Compound	Space group	Case	Method	Remark	Result
Ba2Pd4GaSb3	P-4m2	neutral Ba vacancy, 30-atom cell	r2SCAN+SOC	-	electronic DOS in a window of about ±0.4 eV centered on the Fermi energy 0.524 states/eV per atom
α-Sr₂VO₄	-	Pt_V center, 1 out of 5	WC	-	electronic DOS in a window of about ±0.4 eV centered on the Fermi energy 0.258 states/eV per atom; degree of spin polarisation around EF 83.91 %; total spin moment ms of the cell 4 μB; maximum local spin moment 0.907 μB
SrMgAuAg	R3m	La substituting for Sr, 1 in 13	r²SCAN	-	electronic DOS in a window of about ±0.4 eV centered on the Fermi energy 0.439 states/eV per atom
BaPtIn₃	No. 129	neutral Vac_In center (next to 4 Pt), 30-atom host supercell	r²SCAN	-	electronic DOS in a window of about ±0.4 eV centered on the Fermi energy 0.456 states/eV per atom
Ba₂Mg₄In₃Ga	No. 115	-	HSE	-	electronic DOS in a window of about ±0.4 eV centered on the Fermi energy 0.531 states/eV per atom
AuIn	No. 194	Pb_In center, 1 out of 16	GGA-PBEsol	-	electronic DOS in a window of about ±0.4 eV centered on the Fermi energy 0.384 states/eV per atom
Ti₃IrPdIn₃	No. 174	Mn_Ti center, 1 out of 9	HSE	doubtful: the cells may be in different spin or electronic states, so their differences needn't come from the stated change	electronic DOS in a window of about ±0.4 eV centered on the Fermi energy 0.411 states/eV per atom; degree of spin polarisation around EF 5.20 %; total spin moment ms of the cell 4.904 μB
LiIrPb₂O₆	No. 146	-	AM05	-	electronic DOS in a window of about ±0.4 eV centered on the Fermi energy 0.376 states/eV per atom
IrNiO₄	No. 109	S_O center (next to 2 Ir and 1 Ni), 1 out of 16	vdW-DF-cx	-	electronic DOS in a window of about ±0.4 eV centered on the Fermi energy 0.626 states/eV per atom; degree of spin polarisation around EF -0.28 %; total spin moment ms of the cell 3.395 μB; maximum local spin moment 0.949 μB
PdAl₄Si	No. 141	neutral Vac_Al center, 48-atom host supercell	GGA-PBEsol	-	electronic DOS in a window of about ±0.4 eV centered on the Fermi energy 0.287 states/eV per atom
ZrTiTa₂N₄	No. 25	Pb_Ti center, 1 out of 4	HSE12	-	electronic DOS in a window of about ±0.4 eV centered on the Fermi energy 0.217 states/eV per atom
Sc3Zn2Ga	P4/mmm	-	BEEF-vdW	-	electronic DOS in a window of about ±0.4 eV centered on the Fermi energy 0.755 states/eV per atom
TcF₂Cl₂	No. 65	neutral Cl_Tc center, 30-atom host supercell	r²SCAN	-	electronic DOS in a window of about ±0.4 eV centered on the Fermi energy 0.818 states/eV per atom
Y₈CoAgAu	No. 8	-	WC	-	electronic DOS in a window of about ±0.4 eV centered on the Fermi energy 0.951 states/eV per atom
Ta₅Al₃	No. 69	Hf_Ta center (14-fold site), 1 out of 20	MS0	-	electronic DOS in a window of about ±0.4 eV centered on the Fermi energy 0.523 states/eV per atom
Sr₂Pt₃InGe₄	No. 115	neutral Vac_Sr center, 30-atom host supercell	AM05	-	electronic DOS in a window of about ±0.4 eV centered on the Fermi energy 0.447 states/eV per atom